Compound	Space group	System	Theory	Remark	Result
Si2 Ta1 Zr1	P21/m, #11	-	LDA	-	N(E) within ~0.2 eV of EF 0.463 states/eV per atom
Hf2 Nb1 Se8 Zr1	P-4m2, #115	-	GGA-PBEsol	-	formation energy per atom -0.88 eV atom⁻¹
O9 Pb3 Ti2 Zr1	Cmm2, #35	[010]–[100] shear strain: +2.25%	r²SCAN+rVV10	doubtful	orientationally averaged effective hole mass (harmonic average) 0.582 mₑ
Au1 Co1 Cu2 Zn4	Pmmm, #47	-	SevenNet-l3i5 (machine-learned potential)	without LO-TO splitting	highest-frequency Γ mode without LO–TO splitting 211 cm⁻¹
Au1 H2 O4 Y1	Pm, #6	-	GGA-PBE	-	formation energy per atom -1.38 eV atom⁻¹
Mo2SSe3	-	sheet, +1.5% biaxial strain in its plane	GGA-PBE	doubtful	ionization potential 5.63 eV
Al2 La1 Lu1 O6	Imm2, #44	-1% (100) biaxial strain	GGA-PBEsol	-	E(ε) − E(0) 3.142 meV/atom; mean biaxial stress (tension positive) -4.568 GPa
ordered In0.5Al0.5P0.5As0.5	Pmm2, #25	-	GW (G0W0@PBE)	-	computed minimum direct energy gap 1.823 eV